Computed values

crystal	symmetry	case	functional	remark	γ_surf [J m⁻²]
Na2CN2	C2/m	(100) surface, 11.8 Å film	sX-LDA	doubtful: it includes the strain energy of another functional's geometry	0.7
Mg₃BN₃	P6₃/m	(0001) surface, 6.7 Å film	DFT-PBEsol	-	0.8